When an O atom (bonded to 3 In; 3.04 Å from the defect) at an O vacancy holding one H (charge -1; as H on metal; the missing O was bonded to 2 In and 1 Ga; nearest metals In at 1.8 Å, Ga at 2.1 Å, In at 2.4 Å, In at 3.5 Å and Ga at 3.5 Å) in a-InGaZnO4 model prepared by cooling at 270 K/ps is calculated with r²SCAN (remark: not checked against measurements; a learned potential made the glass; it may ionize in a larger cell; metals trap two of the electrons, and in HSE06 such forms are almost never as stable as charge +1; without the cell's charged background, about 0.2 eV higher per unit of positive charge; with the core hole its sign may differ), the initial-state O 1s binding-energy shift (relative to its element's mean in the defect-free film) is -0.53 eV and the initial-state O 1s binding-energy shift (relative to the same atom without the defect) is 0.07 eV.